Computed values

TiO2 anatase, (112) film at +3% biaxial strain, space group C2/c, the ideal anatase cell's axes a ≤ b, single domain at 0 K and fixed strain
functional: DFT-PBEsol
remark: the same calculation in r2SCAN+rVV10 missed its lab check
out-of-plane dielectric constant between fields of ±1 MV/cm: 53.8
induced out-of-plane polarisation at a field of 1 MV/cm: 4.67 μC cm⁻²
out-of-plane Wst at 1 MV/cm: 2.33 J/cm³

perovskite phase of SrTiO3, (110) film clamped to the lattice of SrNbO3, space group Cc, pseudocubic axes a ≤ b, single domain at 0 K and fixed strain
functional: DFT-PBEsol
remark: the same calculation in r2SCAN+rVV10 missed its lab check; the cell is polar, so this may be a frozen ferroelectric's response; omits the quantum motion that keeps real SrTiO3 non-polar
out-of-plane dielectric constant between fields of ±1 MV/cm: 78.9
induced out-of-plane polarisation at a field of 1 MV/cm: 6.89 μC cm⁻²
out-of-plane Wst at 1 MV/cm: 3.59 J/cm³

anatase cell of 16 TiO2 units with 1 Sc and 1 V occupying Ti positions, lowest arrangement found, stress-free, space group P1, the ideal anatase cell's axes a ≤ b, single domain at 0 K and fixed strain
functional: DFT (LDA)
remark: the same calculation in r2SCAN+rVV10 missed its lab check; the cell is polar, so this may be a frozen ferroelectric's response
large-signal εr (E ∥ a, ±1 MV/cm): 54.2
polarization change ΔP along a under 1 MV/cm applied in the dielectrically stiffer sense: 4.61 μC cm⁻²
volumetric energy density on charging to 1 MV cm⁻¹ in the dielectrically stiffer sense along a: 2.28 J/cm³
P_ind at 1 MV/cm along the more polarizable of +a and −a: 4.82 μC cm⁻²
ESD at 1 MV/cm along a (softer bias polarity): 2.42 J/cm³

anatase cell of 8 TiO2 units with 1 La and 1 V occupying Ti positions, lowest arrangement found, stress-free, space group Cm, the ideal anatase cell's axes a ≤ b, single domain at 0 K and fixed strain
functional: r2SCAN+rVV10 with PBEsol's Born charges and ε∞
remark: this method missed its lab check; functionals give different space groups; the cell is polar, so this may be a frozen ferroelectric's response
large-signal εr (E ∥ b, ±1 MV/cm): 69.7
b-axis polarization induced by an electric field of 1 MV/cm: 6.08 μC cm⁻²
ESD at 1 MV/cm along b: 2.50 J/cm³

perovskite-phase SrTiO3 with Zn occupying 1 of the Sr sites in 8 formula units, stress-free, space group Amm2, pseudocubic axes a ≤ b ≤ c, single domain at 0 K and fixed strain
functional: DFT-PBEsol
remark: the same calculation in r2SCAN+rVV10 missed its lab check; the cell is polar, so this may be a frozen ferroelectric's response; omits the quantum motion that keeps real SrTiO3 non-polar
large-signal εr (E ∥ a, ±1 MV/cm): 137
field-induced polarization along a at 1 MV/cm: 12.01 μC cm⁻²
energy storage density at 1 MV/cm along the a axis: 4.86 J/cm³

Ruddlesden-Popper Ba3Ti2O7, stress-free, space group Fmm2, the ideal Ruddlesden-Popper cell's axes a ≤ b, single domain at 0 K and fixed strain
functional: DFT (LDA)
remark: the same calculation in r2SCAN+rVV10 missed its lab check; functionals disagree on how polar it is; seems to include a switch that may be irreversible; the cell is polar, so this may be a frozen ferroelectric's response
large-signal εr (E ∥ b, ±1 MV/cm): 177
ΔPb at 1 MV/cm (stiffer polarity): 8.42 μC cm⁻²
charged energy density for a b-axis field of 1 MV/cm with the dielectrically stiffer polarity: 3.29 J/cm³
induced polarisation along the b axis at 1 MV/cm (softer polarity): 22.69 μC cm⁻²
volumetric capacitive energy density at 1 MV cm⁻¹ along b, for the field sign giving the larger induced polarization: 3.39 J/cm³

Ba-doped rutile TiO2 with 1 Ba replacing Ti and 2 interstitial H per 16 formula units, lowest arrangement found, stress-free, space group P1, the ideal rutile cell's axes a ≤ b, single domain at 0 K and fixed strain
functional: r2SCAN+rVV10 with PBEsol's Born charges and ε∞
remark: this method missed its lab check; the rutile cell is partly reconstructed; the rutile cell can't hold a distortion that may lower it; the cell is polar, so this may be a frozen ferroelectric's response; undoped rutile TiO2 comes out much too soft
ΔD/(ε0 ΔE) along c between E = ±1 MV/cm: 111
induced polarization at 1 MV/cm in the stiffer direction along the c axis: 9.64 μC cm⁻²
Wst at 1 MV/cm (along c, stiffer sense): 4.79 J/cm³
induced polarization P_ind at E = 1 MV/cm (along c, softer polarity): 9.85 μC cm⁻²
stored energy density at 1 MV/cm along c (softer field polarity): 4.92 J/cm³

perovskite SrTiO3:La,Al (1 La_Sr + 1 Al_Ti per 4 f.u.), lowest arrangement found, stress-free, space group P2, pseudocubic axes a ≤ b ≤ c, single domain at 0 K and fixed strain
functional: r2SCAN+rVV10 with PBEsol's Born charges and ε∞
remark: this method missed its lab check; functionals disagree on whether it's polar; omits the quantum motion that keeps real SrTiO3 non-polar
large-signal εr (E ∥ a, ±1 MV/cm): 124
field-induced polarization along a at 1 MV/cm: 10.89 μC cm⁻²
energy storage density at 1 MV/cm along the a axis: 4.27 J/cm³

TiO2/HfO2 superlattice (rutile phase, (001) stacking), 5 and 1 cation planes in turn, stress-free, space group C2/m, the ideal rutile cell's axes a ≤ b, single domain at 0 K and fixed strain
functional: DFT (LDA)
remark: the same calculation in r2SCAN+rVV10 missed its lab check; the rutile cell can't hold a distortion that may lower it; undoped rutile TiO2 comes out much too soft
dielectric constant κ normal to the layers, averaged over the field range ±1 MV/cm: 235
polarization change ΔP⊥ under 1 MV/cm applied normal to the layers: 20.70 μC cm⁻²
stored energy density at an out-of-plane field of 1 MV/cm: 8.73 J/cm³

anatase cell of 8 TiO2 units with 2 Y and 1 Mo occupying Ti positions, lowest arrangement found, stress-free, space group P1, the ideal anatase cell's axes a ≤ b, single domain at 0 K and fixed strain
functional: DFT-PBEsol
remark: the same calculation in r2SCAN+rVV10 missed its lab check; the anatase cell is partly reconstructed; seems to include a switch that may be irreversible; the cell is polar, so this may be a frozen ferroelectric's response
large-signal εr (E ∥ b, ±1 MV/cm): 88.8
ΔPb at 1 MV/cm (stiffer polarity): 3.66 μC cm⁻²
charged energy density for a b-axis field of 1 MV/cm with the dielectrically stiffer polarity: 1.71 J/cm³
induced polarisation along the b axis at 1 MV/cm (softer polarity): 11.89 μC cm⁻²
volumetric capacitive energy density at 1 MV cm⁻¹ along b, for the field sign giving the larger induced polarization: 2.44 J/cm³

anatase TiO2 co-doped with 2 In on Ti and 2 Cl on O sites per 8 formula units, lowest arrangement found, stress-free, space group Cm, the ideal anatase cell's axes a ≤ b, single domain at 0 K and fixed strain
functional: DFT (LDA)
remark: the same calculation in r2SCAN+rVV10 missed its lab check; the anatase cell is probably only metastable
large-signal εr (E ∥ a, ±1 MV/cm): 20.1
field-induced polarization along a at 1 MV/cm: 1.69 μC cm⁻²
energy storage density at 1 MV/cm along the a axis: 0.84 J/cm³

perovskite phase of SrTiO3, (111) film clamped to the lattice of SrIrO3, space group Cc, pseudocubic axes a ≤ b ≤ c, single domain at 0 K and fixed strain
functional: r2SCAN+rVV10 with PBEsol's Born charges and ε∞
remark: this method missed its lab check; functionals disagree on how polar it is; seems to include a switch that may be irreversible; the cell is polar, so this may be a frozen ferroelectric's response; omits the quantum motion that keeps real SrTiO3 non-polar
out-of-plane dielectric constant between fields of ±1 MV/cm: 334
change in out-of-plane polarization from 0 to 1 MV/cm, for the stiffer sign of the field: 23.92 μC cm⁻²
out-of-plane Wst at 1 MV/cm (stiffer field polarity): 6.94 J/cm³

perovskite phase of NaTaO3, (001) film at +3% biaxial strain, space group Cc, pseudocubic axes a ≤ b, single domain at 0 K and fixed strain
functional: DFT-PBEsol
remark: the same calculation in r2SCAN+rVV10 missed its lab check; the cell is polar, so this may be a frozen ferroelectric's response; the soft mode is very sensitive to the pseudopotentials
out-of-plane dielectric constant between fields of ±1 MV/cm: 59.4
change in out-of-plane polarization from 0 to 1 MV/cm, for the stiffer sign of the field: 5.08 μC cm⁻²
out-of-plane Wst at 1 MV/cm (stiffer field polarity): 2.47 J/cm³

rutile TiO2 with 2 Ti replaced by Al and 1 oxygen vacancy in a supercell of 8 formula units, lowest arrangement found, (101) film at +1% biaxial strain, space group P1, the ideal rutile cell's axes, single domain at 0 K and fixed strain
functional: DFT (LDA)
remark: the same calculation in r2SCAN+rVV10 missed its lab check; undoped rutile TiO2 comes out much too soft
out-of-plane dielectric constant between fields of ±1 MV/cm: 59.3
change in out-of-plane polarization from 0 to 1 MV/cm, for the stiffer sign of the field: 5.09 μC cm⁻²
out-of-plane Wst at 1 MV/cm (stiffer field polarity): 2.50 J/cm³

perovskite-phase CaTiO3 with Hf occupying 2 of the Ti sites in 8 formula units, one quasi-random cell, stress-free, space group P21, pseudocubic axes a ≤ b ≤ c, single domain at 0 K and fixed strain
functional: DFT (LDA)
remark: the same calculation in r2SCAN+rVV10 missed its lab check; r2SCAN+rVV10 overestimates undoped CaTiO3's permittivity
large-signal εr (E ∥ a, ±1 MV/cm): 107
field-induced polarization along a at 1 MV/cm: 9.36 μC cm⁻²
energy storage density at 1 MV/cm along the a axis: 3.68 J/cm³

perovskite-phase SrTiO3 with Ge occupying 1 of the Ti sites in 8 formula units, stress-free, space group R3, pseudocubic axes a ≤ b ≤ c, single domain at 0 K and fixed strain
functional: DFT-PBEsol
remark: the same calculation in r2SCAN+rVV10 missed its lab check; functionals disagree on whether it's polar; seems to include a switch that may be irreversible; the cell is polar, so this may be a frozen ferroelectric's response; its symmetry isn't settled; omits the quantum motion that keeps real SrTiO3 non-polar
ΔD/(ε0 ΔE) along c between E = ±1 MV/cm: 198
induced polarization at 1 MV/cm in the stiffer direction along the c axis: 14.90 μC cm⁻²
Wst at 1 MV/cm (along c, stiffer sense): 4.92 J/cm³
induced polarization P_ind at E = 1 MV/cm (along c, softer polarity): 19.96 μC cm⁻²
stored energy density at 1 MV/cm along c (softer field polarity): 4.74 J/cm³

rutile cell of 8 TiO2 formula units with substitution of 2 Sb for Ti and 2 N for O, lowest arrangement found, stress-free, space group Imm2, the ideal rutile cell's axes a ≤ b, single domain at 0 K and fixed strain
functional: DFT (LDA)
remark: the same calculation in r2SCAN+rVV10 missed its lab check; functionals disagree on whether it's polar; the cell is polar, so this may be a frozen ferroelectric's response; undoped rutile TiO2 comes out much too soft
large-signal εr (E ∥ b, ±1 MV/cm): 134
b-axis polarization induced by an electric field of 1 MV/cm: 11.82 μC cm⁻²
ESD at 1 MV/cm along b: 5.03 J/cm³

anatase TiO2 with 1 Y for Ti and 1 interstitial H in 16 formula units, lowest arrangement found, stress-free, space group Pm, the ideal anatase cell's axes a ≤ b, single domain at 0 K and fixed strain
functional: r2SCAN+rVV10 with PBEsol's Born charges and ε∞
remark: this method missed its lab check
large-signal εr (E ∥ a, ±1 MV/cm): 53.7
field-induced polarization along a at 1 MV/cm: 4.67 μC cm⁻²
energy storage density at 1 MV/cm along the a axis: 2.32 J/cm³

rutile TiO2 with 2 Sc for Ti and 2 F for O in 8 formula units, lowest arrangement found, stress-free, space group P1, the ideal rutile cell's axes a ≤ b, single domain at 0 K and fixed strain
functional: DFT-PBEsol
remark: the same calculation in r2SCAN+rVV10 missed its lab check; the cell is polar, so this may be a frozen ferroelectric's response; undoped rutile TiO2 comes out much too soft
large-signal εr (E ∥ a, ±1 MV/cm): 76.7
polarization change ΔP along a under 1 MV/cm applied in the dielectrically stiffer sense: 6.44 μC cm⁻²
volumetric energy density on charging to 1 MV cm⁻¹ in the dielectrically stiffer sense along a: 3.17 J/cm³
P_ind at 1 MV/cm along the more polarizable of +a and −a: 6.96 μC cm⁻²
ESD at 1 MV/cm along a (softer bias polarity): 3.54 J/cm³

RP-type layered perovskite Sr2TiO4, (001) film at +3% biaxial strain, space group Aea2, the ideal Ruddlesden-Popper cell's axes a ≤ b, single domain at 0 K and fixed strain
functional: DFT (LDA)
remark: the same calculation in r2SCAN+rVV10 missed its lab check; functionals give different space groups; the cell is polar, so this may be a frozen ferroelectric's response
out-of-plane dielectric constant between fields of ±1 MV/cm: 15.9
induced out-of-plane polarisation at a field of 1 MV/cm: 1.32 μC cm⁻²
out-of-plane Wst at 1 MV/cm: 0.66 J/cm³

anatase TiO2:Hf (3 Hf_Ti per 8 f.u.), one quasi-random cell, stress-free, space group P2, the ideal anatase cell's axes a ≤ b, single domain at 0 K and fixed strain
functional: DFT (LDA)
remark: the same calculation in r2SCAN+rVV10 missed its lab check
large-signal εr (E ∥ b, ±1 MV/cm): 57.3
ΔPb at 1 MV/cm (stiffer polarity): 4.69 μC cm⁻²
charged energy density for a b-axis field of 1 MV/cm with the dielectrically stiffer polarity: 2.09 J/cm³
induced polarisation along the b axis at 1 MV/cm (softer polarity): 5.28 μC cm⁻²
volumetric capacitive energy density at 1 MV cm⁻¹ along b, for the field sign giving the larger induced polarization: 2.36 J/cm³

rutile TiO2 with 1 Al for Ti and 1 interstitial H in 8 formula units, lowest arrangement found, (110) film clamped to the lattice of SnO2, space group P1, the ideal rutile cell's axes a ≤ b, single domain at 0 K and fixed strain
functional: r2SCAN+rVV10 with PBEsol's Born charges and ε∞
remark: this method missed its lab check; the cell is polar, so this may be a frozen ferroelectric's response; undoped rutile TiO2 comes out much too soft
out-of-plane dielectric constant between fields of ±1 MV/cm: 52.7
change in out-of-plane polarization from 0 to 1 MV/cm, for the stiffer sign of the field: 4.52 μC cm⁻²
out-of-plane Wst at 1 MV/cm (stiffer field polarity): 2.23 J/cm³

rutile TiO2 supercell (8 formula units) containing 2 oxygen vacancies and 2 Pb substituting for Ti, lowest arrangement found, stress-free, space group Cm, the ideal rutile cell's axes a ≤ b, single domain at 0 K and fixed strain
functional: DFT-PBEsol
remark: the same calculation in r2SCAN+rVV10 missed its lab check; the rutile cell is probably only metastable; the rutile cell is partly reconstructed; the cell is polar, so this may be a frozen ferroelectric's response; undoped rutile TiO2 comes out much too soft
large-signal εr (E ∥ b, ±1 MV/cm): 64.0
ΔPb at 1 MV/cm (stiffer polarity): 5.50 μC cm⁻²
charged energy density for a b-axis field of 1 MV/cm with the dielectrically stiffer polarity: 2.73 J/cm³
induced polarisation along the b axis at 1 MV/cm (softer polarity): 5.66 μC cm⁻²
volumetric capacitive energy density at 1 MV cm⁻¹ along b, for the field sign giving the larger induced polarization: 2.86 J/cm³

perovskite phase of SrSnO3, (111) film at +2% biaxial strain, space group P21/c, pseudocubic axes a ≤ b ≤ c, single domain at 0 K and fixed strain
functional: r2SCAN+rVV10 with PBEsol's Born charges and ε∞
remark: not checked against measurements
out-of-plane dielectric constant between fields of ±1 MV/cm: 15.5
induced out-of-plane polarisation at a field of 1 MV/cm: 1.28 μC cm⁻²
out-of-plane Wst at 1 MV/cm: 0.65 J/cm³

perovskite-phase SrTiO3 with Ba occupying 1 of the Sr sites in 4 formula units, (001) film at +2% biaxial strain, space group Pm, pseudocubic axes a ≤ b, single domain at 0 K and fixed strain
functional: DFT-PBEsol
remark: the same calculation in r2SCAN+rVV10 missed its lab check; functionals give different space groups; for one orientation of the dopants; the cell is polar, so this may be a frozen ferroelectric's response; omits the quantum motion that keeps real SrTiO3 non-polar
out-of-plane dielectric constant between fields of ±1 MV/cm: 96.8
induced out-of-plane polarisation at a field of 1 MV/cm: 8.48 μC cm⁻²
out-of-plane Wst at 1 MV/cm: 4.05 J/cm³

SrTiO3 perovskite containing 1 strontium vacancy and 1 oxygen vacancy per 4 formula units, lowest arrangement found, stress-free, space group P1, pseudocubic axes a ≤ b ≤ c, single domain at 0 K and fixed strain
functional: DFT-PBEsol
remark: the same calculation in r2SCAN+rVV10 missed its lab check; functionals disagree on whether it's polar; seems to include a switch that may be irreversible; the cell is polar, so this may be a frozen ferroelectric's response; omits the quantum motion that keeps real SrTiO3 non-polar
ΔD/(ε0 ΔE) along c between E = ±1 MV/cm: 127
induced polarization at 1 MV/cm in the stiffer direction along the c axis: 3.33 μC cm⁻²
Wst at 1 MV/cm (along c, stiffer sense): 1.52 J/cm³
induced polarization P_ind at E = 1 MV/cm (along c, softer polarity): 18.94 μC cm⁻²
stored energy density at 1 MV/cm along c (softer field polarity): 2.81 J/cm³

In-doped rutile TiO2 with 1 In replacing Ti and 1 interstitial H per 8 formula units, lowest arrangement found, stress-free, space group P1, the ideal rutile cell's axes a ≤ b, single domain at 0 K and fixed strain
functional: DFT (LDA)
remark: the same calculation in r2SCAN+rVV10 missed its lab check; undoped rutile TiO2 comes out much too soft
large-signal εr (E ∥ a, ±1 MV/cm): 80.2
polarization change ΔP along a under 1 MV/cm applied in the dielectrically stiffer sense: 6.64 μC cm⁻²
volumetric energy density on charging to 1 MV cm⁻¹ in the dielectrically stiffer sense along a: 3.22 J/cm³
P_ind at 1 MV/cm along the more polarizable of +a and −a: 7.39 μC cm⁻²
ESD at 1 MV/cm along a (softer bias polarity): 3.73 J/cm³

rutile TiO2 with 1 Ti replaced by Ca and 1 oxygen vacancy in a supercell of 12 formula units, lowest arrangement found, stress-free, space group Pm, the ideal rutile cell's axes a ≤ b, single domain at 0 K and fixed strain
functional: DFT (LDA)
remark: the same calculation in r2SCAN+rVV10 missed its lab check; the rutile cell is partly reconstructed; the rutile cell can't hold a distortion that may lower it; functionals disagree on whether it's polar; the cell is polar, so this may be a frozen ferroelectric's response; undoped rutile TiO2 comes out much too soft
ΔD/(ε0 ΔE) along c between E = ±1 MV/cm: 169
induced polarization at 1 MV/cm in the stiffer direction along the c axis: 11.23 μC cm⁻²
Wst at 1 MV/cm (along c, stiffer sense): 4.95 J/cm³
induced polarization P_ind at E = 1 MV/cm (along c, softer polarity): 18.55 μC cm⁻²
stored energy density at 1 MV/cm along c (softer field polarity): 8.32 J/cm³

rock-salt MgO with 4 Be for Mg in 16 formula units, lowest arrangement found, stress-free, space group Pmn21, pseudocubic axes a ≤ b ≤ c, single domain at 0 K and fixed strain
functional: r2SCAN+rVV10 with PBEsol's Born charges and ε∞
remark: not checked against measurements; r2SCAN+rVV10 misses the rise in permittivity seen in real (Be,Mg)O films
ΔD/(ε0 ΔE) along c between E = ±1 MV/cm: 8.63
induced polarization along c at 1 MV/cm: 0.68 μC cm⁻²
charged energy density for a c-axis field of 1 MV/cm: 0.34 J/cm³

rutile TiO2 with 2 Al for Ti and 1 O vacancy in 16 formula units, lowest arrangement found, (110) film clamped to the lattice of SnO2, space group P1, the ideal rutile cell's axes a ≤ b, single domain at 0 K and fixed strain
functional: DFT (LDA)
remark: the same calculation in r2SCAN+rVV10 missed its lab check; the rutile cell can't hold a distortion that may lower it; for one orientation of the dopants; the cell is polar, so this may be a frozen ferroelectric's response; undoped rutile TiO2 comes out much too soft
out-of-plane dielectric constant between fields of ±1 MV/cm: 35.7
change in out-of-plane polarization from 0 to 1 MV/cm, for the stiffer sign of the field: 3.02 μC cm⁻²
out-of-plane Wst at 1 MV/cm (stiffer field polarity): 1.50 J/cm³

(Zn, W) co-doped rutile TiO2 with 1 Zn and 1 W on Ti sites in 8 formula units, lowest arrangement found, stress-free, space group Cm, the ideal rutile cell's axes a ≤ b, single domain at 0 K and fixed strain
functional: r2SCAN+rVV10 with PBEsol's Born charges and ε∞
remark: this method missed its lab check; functionals give different space groups; the cell is polar, so this may be a frozen ferroelectric's response; undoped rutile TiO2 comes out much too soft
large-signal εr (E ∥ b, ±1 MV/cm): 119
ΔPb at 1 MV/cm (stiffer polarity): 10.28 μC cm⁻²
charged energy density for a b-axis field of 1 MV/cm with the dielectrically stiffer polarity: 4.47 J/cm³
induced polarisation along the b axis at 1 MV/cm (softer polarity): 10.53 μC cm⁻²
volumetric capacitive energy density at 1 MV cm⁻¹ along b, for the field sign giving the larger induced polarization: 4.57 J/cm³

perovskite-phase SrTiO3 with Ba occupying 7 of the Sr sites in 8 formula units, one quasi-random cell, stress-free, space group R3m, pseudocubic axes a ≤ b ≤ c, single domain at 0 K and fixed strain
functional: DFT (LDA)
remark: the same calculation in r2SCAN+rVV10 missed its lab check; seems to include a switch that may be irreversible; the cell is polar, so this may be a frozen ferroelectric's response; omits the quantum motion that keeps real SrTiO3 non-polar
ΔD/(ε0 ΔE) along c between E = ±1 MV/cm: 257
induced polarization at 1 MV/cm in the stiffer direction along the c axis: 6.68 μC cm⁻²
Wst at 1 MV/cm (along c, stiffer sense): 3.00 J/cm³
induced polarization P_ind at E = 1 MV/cm (along c, softer polarity): 38.69 μC cm⁻²
stored energy density at 1 MV/cm along c (softer field polarity): 3.37 J/cm³